Calculated properties

Calculations on Li3Cr2SbO6 in C2/m with PBE+U yield a formation energy of -2.10 eV atom⁻¹.
Calculations on MoMnCdAl9 in P-6m2 with MACE-MPA-0 (machine-learned potential) (remark: doubtful: it relaxed to a cell whose proportions differ from the given one's by over 8%) yield a formation energy of -0.03 eV atom⁻¹.